Compound & Space group & System & Functional & Surface energy [J/m²] \\
\hline
Cs6ZnTl6Ge6 & R-3 & (10-11) surface & r2SCAN meta-GGA & 0.1 \\